DFT results

We ran rev-vdW-DF2 on a vacancy of Hf beside a vacancy of S in free-standing monolayer 1T-HfS2 (remark: not checked against measurements) and found that its formation energy when neutral (from hcp Hf and α-S) is 7.82 eV, its formation energy at q = 0 under hafnium-rich conditions is 5.46 eV and its formation energy at q = 0 under sulfur-rich conditions is 3.10 eV.